Calculated properties

With DFT (r2SCAN), we obtain for monoclinic TiNiAl₆ in C2/m, no. 12 (C2/m-type order, 50% pairs of dissimilar atoms) a unit cell dimension a of 9.040 Å, a cell length b of 3.917 Å, a cell parameter along the c axis of 7.245 Å, a density of 3.764 g/cc and a mean NN distance of 2.617 Å. Calculations on rhombohedral Ag₄CuCl₅ in R3m, no. 160 with hybrid DFT (HSE06) yield a unit cell dimension a of 4.122 Å, a cell parameter along the c axis of 52.69 Å, a density of 4.319 g/cc, a mean NN distance of 2.519 Å, a shortest Cl–neighbor distance in the first coordination shell of 2.346 Å and a d_max from Cl to its first coordination shell of 2.613 Å.